{"compound": "potassium thorium molybdenum oxide (K4ThMo4O16)", "space_group": "#88", "system": "(001) facet, outermost layer 2 O, subsurface 2 O and 4 O, from the bulk band edges", "method": "DFT (r2SCAN)", "electron affinity χ [eV]": 3.18}